First-principles data

BeB9O13(OH)3 in P1 was studied in r²SCAN, where its compression modulus equals 151 GPa.

Within r²SCAN, BaLa5Ga3 in P4bm is found to have an E_form of -0.46 eV/atom.

NbMn2Ga5 in P4/mmm (double counting: fixed, bands: r2scan, kelvin: 600) was studied in r2SCAN+DMFT at 600 K with a fixed double counting, paramagnetic, where its paramagnetic DMFT band gap equals 0.0 eV, its largest long-lived local moment along one axis in paramagnetic DMFT equals 3.26 μ_B and its maximum instantaneous local moment along a single axis (DMFT) equals 3.47 μ_B.

Within r2SCAN+rVV10, ScP3N6 in P-1 (treated as non-magnetic) is found to have a density of 3.44 g cm⁻³ and a cohesive energy (E_coh) of 5.29 eV/atom.